formula, case, method, remark, free-surface segregation energy from a substitutional site in bulk W (negative if bound) (solute left where the cleavage finds it) [eV]
Sn segregated at the Σ5 (210)[001] symmetric tilt grain boundary in bcc W, one solute atom per 0.90 nm², r²SCAN, not checked against measurements, -3.02